## TaTe4 (#15), rhenium dopant on a tantalum site, site fraction 1/6
LDA results
remark: doubtful: it includes the strain energy of another functional's geometry
ΔE_sub: 2.10 eV

## CoPt2Ni, slab model of the (100) surface, ~9 Å thick ({110} of the parent tetragonal lattice), outermost Pt replaced by Ru
HSE results
net spin moment: 1.37 μ_B/atom

## Cd4ZnO5 (#160), copper dopant on a zinc site, site fraction 1/4
GGA-PBEsol results
total spin magnetic moment of the cell: 1.094 μB
maximum spin magnetic moment on a single atom: 0.558 μB

## PtCu8 (I4/mmm), (001) surface, 5.4 Å film
HSE results
remark: doubtful
WF: 4.52 eV

## HfZrB4 (#191)
GGA-PBEsol results
volume: 9.9 Å³ per atom

## SrAg2Bi2(100) surface (#129), film thickness 9.5 Å
HSE results
remark: doubtful: it includes the strain energy of another functional's geometry
surface formation energy: 0.55 J/m²

## HfTiN2 (#194)
GGA-PBEsol results
softest optical mode frequency at q = 0 (negative if unstable): 75.49 cm-1

## InGa4AlSb6 (Pm), Sn substituting for Al, 1 in 4
TM results
remark: doubtful: it includes the strain energy of another functional's geometry
ΔE_sub: 0.57 eV